| crystal | symmetry | system | method | result |
|---|---|---|---|---|
| Fe₂Ca₂N₃ | C2/m, No. 12 | - | r2SCAN | calculated density 4.21 g/cm^3; decomposition energy (negative if stable) 6 meV/atom; cohesive energy 4.71 eV/atom |
| luzonite-type In3GaAs4 | P-43m | interstitial Pd | r2SCAN+rVV10 | Pd binding energy (one added atom) -0.83 eV; volume change on inserting one Pd atom 4.3 Å^3; Pd-induced change in net cell magnetic moment (one atom added) 0.00 μ_B |
| TiLu₂O₅ | Cmcm, No. 63 | Na in an interstitial position (Naᵢ) | the study of a defect (r2SCAN, against HSE06's band edges, with one trapped carrier's self-interaction removed) | defect formation energy (DFE) with EF at the center of the band gap, under defect-favoring growth conditions -1.26 eV; ΔEf of the interstitial (EF at mid-gap, μ of the pure element) -2.00 eV |
| GaSc₄S₃ | I4/mmm, No. 139 | - | r2SCAN | total magnetic moment per atom 0.00 μ_B/atom |
| HgCu₂SiTe₂S₂ | C2, No. 5 | - | r2SCAN+rVV10 | V/N 23.0 A^3/atom |
| Sr7Cu8PdO16 | C2/m | - | HSE06 | V/N 13.0 A^3/atom |
| Ga₄Sb₃N | P-43m, No. 215 | - | HSE06 | theoretical energy gap 0.00 eV |
| ordered AgHg₀.₁₂₅Cd₁.₈₇₅AlS₄ | I-4, No. 82 | - | r2SCANh | theoretical SOC-corrected band gap 2.37 eV; calculated density 4.46 g/cm^3; decomposition energy (negative if stable) 1 meV/atom |